{"compound": "AlCTi2 MAX phase", "space_group": "P6_3/mmc", "system": "spin-orbit: if heavy", "method": "phonons alone in r2SCAN, at 300 K", "phonon-limited electrical resistivity at 300 K (r2SCAN, including any spin-orbit correction) [μΩ-cm]": 11.24, "electron λ_mfp (300 K, r2SCAN, any SOC correction applied) [nm]": 15.6}
{"compound": "Ru6Ag7Ge2Si3", "space_group": "P4/mmm", "system": "spin-orbit: if heavy", "method": "phonons alone in r2SCAN, at 300 K", "phonon-limited electrical resistivity at 300 K (r2SCAN, including any spin-orbit correction) [μΩ-cm]": 10.98, "electron λ_mfp (300 K, r2SCAN, any SOC correction applied) [nm]": 15.4}
{"compound": "Na2NiBeGa4As3", "space_group": "R3m", "system": "spin-orbit: if heavy", "method": "phonons alone in r2SCAN, at 300 K", "phonon-limited electrical resistivity at 300 K (r2SCAN, including any spin-orbit correction) [μΩ-cm]": 28.50, "electron λ_mfp (300 K, r2SCAN, any SOC correction applied) [nm]": 19.9}
{"compound": "LiCo3Ni4Si14", "space_group": "Immm", "system": "spin-orbit: if heavy", "method": "phonons alone in r2SCAN, at 300 K", "phonon-limited electrical resistivity at 300 K (r2SCAN, including any spin-orbit correction) [μΩ-cm]": 7.44, "electron mean free path at 300 K [nm]": 32.3}
{"compound": "YZrPd6", "space_group": "Fm-3m", "system": "spin-orbit: if heavy", "method": "phonons alone in r2SCAN, at 300 K", "phonon-limited electrical resistivity at 300 K (r2SCAN, including any spin-orbit correction) [μΩ-cm]": 5.12, "electron λ_mfp (300 K, r2SCAN, any SOC correction applied) [nm]": 51.2}
{"compound": "N4Nb3Zr", "space_group": "P-6m2", "system": "spin-orbit: if heavy", "method": "phonons alone in r2SCAN, at 300 K", "phonon-limited electrical resistivity at 300 K (r2SCAN, including any spin-orbit correction) [μΩ-cm]": 27.67, "electron λ_mfp (300 K, r2SCAN, any SOC correction applied) [nm]": 6.4}
{"compound": "Be3Co4Ti", "space_group": "Im-3m", "system": "spin-orbit: if heavy", "method": "phonons alone in r2SCAN, at 300 K", "phonon-limited electrical resistivity at 300 K (r2SCAN, including any spin-orbit correction) [μΩ-cm]": 8.27, "electron λ_mfp (300 K, r2SCAN, any SOC correction applied) [nm]": 14.8}
{"compound": "CaCu15Y2", "space_group": "P6/mmm", "system": "spin-orbit: if heavy", "method": "phonons alone in r2SCAN, at 300 K", "phonon-limited electrical resistivity at 300 K (r2SCAN, including any spin-orbit correction) [μΩ-cm]": 9.94, "electron λ_mfp (300 K, r2SCAN, any SOC correction applied) [nm]": 11.5}
{"compound": "CInTi2", "space_group": "R-3m", "system": "spin-orbit: if heavy", "method": "phonons alone in r2SCAN, at 300 K", "phonon-limited electrical resistivity at 300 K (r2SCAN, including any spin-orbit correction) [μΩ-cm]": 13.92, "electron λ_mfp (300 K, r2SCAN, any SOC correction applied) [nm]": 14.4}
{"compound": "CoNi2Si6", "space_group": "P-3m1", "system": "spin-orbit: if heavy", "method": "phonons alone in r2SCAN, at 300 K", "phonon-limited electrical resistivity at 300 K (r2SCAN, including any spin-orbit correction) [μΩ-cm]": 6.44, "electron mean free path at 300 K [nm]": 31.8}
{"compound": "IrSn", "space_group": "P-62m", "system": "spin-orbit: if heavy", "method": "the Boltzmann equation for a metal (on r2SCAN's electron-phonon coupling, with PBEsol's spin-orbit correction)", "phonon-limited electrical resistivity at 300 K (r2SCAN, including any spin-orbit correction) [μΩ-cm]": 7.01, "minimum eigenvalue of the electron-phonon resistivity tensor ρ_e-ph at 300 K [μΩ-cm]": 2.54, "ratio of the largest to the smallest principal resistivity": 23.07, "electron λ_mfp (300 K, r2SCAN, any SOC correction applied) [nm]": 22.5, "electron transport relaxation time τ_tr at 300 K (Drude model, r2SCAN, incl. any SOC correction) [fs]": 24.3, "line resistivity at 8 nm linewidth and 300 K (square cross-section, r2SCAN with any spin-orbit coupling correction) [μΩ-cm]": 4.4}
{"compound": "ORb4", "space_group": "Cmmm", "system": "spin-orbit: if heavy", "method": "phonons alone in r2SCAN, at 300 K", "remark": "relaxed again to an a axis 11% longer than its try's", "phonon-limited electrical resistivity at 300 K (r2SCAN, including any spin-orbit correction) [μΩ-cm]": 16.78, "electron λ_mfp (300 K, r2SCAN, any SOC correction applied) [nm]": 24.6}
{"compound": "LuTe3", "space_group": "Cmcm", "system": "spin-orbit: if heavy", "method": "the Boltzmann equation for a metal (on r2SCAN's electron-phonon coupling, with PBEsol's spin-orbit correction)", "phonon-limited electrical resistivity at 300 K (r2SCAN, including any spin-orbit correction) [μΩ-cm]": 28.09, "minimum eigenvalue of the electron-phonon resistivity tensor ρ_e-ph at 300 K [μΩ-cm]": 17.67, "ratio of the largest to the smallest principal resistivity": 361.61, "electron λ_mfp (300 K, r2SCAN, any SOC correction applied) [nm]": 7.5, "electron transport relaxation time τ_tr at 300 K (Drude model, r2SCAN, incl. any SOC correction) [fs]": 5.1, "line resistivity at 8 nm linewidth and 300 K (square cross-section, r2SCAN with any spin-orbit coupling correction) [μΩ-cm]": 33.3}
{"compound": "Mg5NSc2", "space_group": "R-3m", "system": "spin-orbit: if heavy", "method": "phonons alone in r2SCAN, at 300 K", "phonon-limited electrical resistivity at 300 K (r2SCAN, including any spin-orbit correction) [μΩ-cm]": 17.93, "electron λ_mfp (300 K, r2SCAN, any SOC correction applied) [nm]": 8.6}
{"compound": "AgCu2In3Mg8", "space_group": "P4/mmm", "system": "spin-orbit: if heavy", "method": "phonons alone in r2SCAN, at 300 K", "phonon-limited electrical resistivity at 300 K (r2SCAN, including any spin-orbit correction) [μΩ-cm]": 7.95, "electron λ_mfp (300 K, r2SCAN, any SOC correction applied) [nm]": 15.0}
{"compound": "C49 HfSi2", "space_group": "Cmcm", "system": "spin-orbit: if heavy", "method": "the Boltzmann equation for a metal (on r2SCAN's electron-phonon coupling, with PBEsol's spin-orbit correction)", "phonon-limited electrical resistivity at 300 K (r2SCAN, including any spin-orbit correction) [μΩ-cm]": 18.28, "minimum eigenvalue of the electron-phonon resistivity tensor ρ_e-ph at 300 K [μΩ-cm]": 12.89, "ratio of the largest to the smallest principal resistivity": 3.17, "electron λ_mfp (300 K, r2SCAN, any SOC correction applied) [nm]": 13.2, "electron transport relaxation time τ_tr at 300 K (Drude model, r2SCAN, incl. any SOC correction) [fs]": 18.0, "line resistivity at 8 nm linewidth and 300 K (square cross-section, r2SCAN with any spin-orbit coupling correction) [μΩ-cm]": 30.5}
{"compound": "Ac2MgCd3Al4", "space_group": "C222", "system": "spin-orbit: if heavy", "method": "the Boltzmann equation for a metal (on r2SCAN's electron-phonon coupling, with PBEsol's spin-orbit correction)", "phonon-limited electrical resistivity at 300 K (r2SCAN, including any spin-orbit correction) [μΩ-cm]": 16.42, "electrical resistivity due to phonon scattering at 300 K in the direction of highest conductivity (r²SCAN plus any spin-orbit coupling correction) [μΩ-cm]": 14.75, "resistivity anisotropy ρ_max/ρ_min (r2SCAN, with any spin-orbit correction)": 1.32, "electron λ_mfp (300 K, r2SCAN, any SOC correction applied) [nm]": 14.9, "electron transport relaxation time τ_tr at 300 K (Drude model, r2SCAN, incl. any SOC correction) [fs]": 17.6, "line resistivity at 8 nm linewidth and 300 K (square cross-section, r2SCAN with any spin-orbit coupling correction) [μΩ-cm]": 34.3}
{"compound": "CNReZr2", "space_group": "P4/nmm", "system": "spin-orbit: if heavy", "method": "the Boltzmann equation for a metal (on r2SCAN's electron-phonon coupling, with PBEsol's spin-orbit correction)", "phonon-limited electrical resistivity at 300 K (r2SCAN, including any spin-orbit correction) [μΩ-cm]": 18.08, "electrical resistivity due to phonon scattering at 300 K in the direction of highest conductivity (r²SCAN plus any spin-orbit coupling correction) [μΩ-cm]": 12.66, "resistivity anisotropy ρ_max/ρ_min (r2SCAN, with any spin-orbit correction)": 9.94, "electron λ_mfp (300 K, r2SCAN, any SOC correction applied) [nm]": 10.1, "electron transport relaxation time τ_tr at 300 K (Drude model, r2SCAN, incl. any SOC correction) [fs]": 13.8, "line resistivity at 8 nm linewidth and 300 K (square cross-section, r2SCAN with any spin-orbit coupling correction) [μΩ-cm]": 29.3}
{"compound": "SeSiZr2", "space_group": "P6_3/mmc", "system": "spin-orbit: if heavy", "method": "phonons alone in r2SCAN, at 300 K", "phonon-limited electrical resistivity at 300 K (r2SCAN, including any spin-orbit correction) [μΩ-cm]": 28.47, "electron λ_mfp (300 K, r2SCAN, any SOC correction applied) [nm]": 11.0}
{"compound": "Ag3Ca3Mg", "space_group": "Cmcm", "system": "spin-orbit: if heavy", "method": "phonons alone in r2SCAN, at 300 K", "phonon-limited electrical resistivity at 300 K (r2SCAN, including any spin-orbit correction) [μΩ-cm]": 15.78, "electron λ_mfp (300 K, r2SCAN, any SOC correction applied) [nm]": 10.6}
{"compound": "AsSSc2", "space_group": "R-3m", "system": "spin-orbit: if heavy", "method": "phonons alone in r2SCAN, at 300 K", "phonon-limited electrical resistivity at 300 K (r2SCAN, including any spin-orbit correction) [μΩ-cm]": 18.29, "electron λ_mfp (300 K, r2SCAN, any SOC correction applied) [nm]": 8.0}
{"compound": "GaLiPd", "space_group": "P3m1", "system": "spin-orbit: if heavy", "method": "phonons alone in r2SCAN, at 300 K", "phonon-limited electrical resistivity at 300 K (r2SCAN, including any spin-orbit correction) [μΩ-cm]": 21.98, "electron λ_mfp (300 K, r2SCAN, any SOC correction applied) [nm]": 6.3}
{"compound": "MoN", "space_group": "P-6m2", "system": "spin-orbit: if heavy", "method": "phonons alone in r2SCAN, at 300 K", "phonon-limited electrical resistivity at 300 K (r2SCAN, including any spin-orbit correction) [μΩ-cm]": 23.28, "electron λ_mfp (300 K, r2SCAN, any SOC correction applied) [nm]": 4.1}
{"compound": "SSc4Se3", "space_group": "P-3m1", "system": "spin-orbit: if heavy", "method": "phonons alone in r2SCAN, at 300 K", "phonon-limited electrical resistivity at 300 K (r2SCAN, including any spin-orbit correction) [μΩ-cm]": 48.50, "electron λ_mfp (300 K, r2SCAN, any SOC correction applied) [nm]": 6.7}